DFT results

formula & symmetry & case & method & result \\
\hline
ditungsten nitride & Pmmn, No. 59 & - & HSEsol & computed band gap 0.00 eV \\
In2PSb & R3m & at 3 GPa & HSE06 hybrid DFT & density of states within about 0.2 eV of the Fermi level 0.014 states/eV per atom \\
Al2PTaO8 & Cmmm, No. 65 & - & DFT (PBEsol) & transverse speed of sound in a polycrystal 4.952 km/s; elastic Debye temperature 781.8 K \\
In2S & Cmcm & -4.5% biaxial strain in the (001) plane, other dimensions held & HSE06 hybrid DFT & computed band gap 0.00 eV \\